DFT results

Formula, Case, Theory, Remark, Mean O-Zr ICOHP (added O bonded to 5 Zr) [eV], Mean O-Zr bond order ICOBI (added O bonded to 5 Zr)
initially clean ZrN(100) after O-for-N substitution at 9.5 nm⁻², 0.84 nm² cell, r²SCAN+rVV10, from a provisional projection, -2.52, 0.33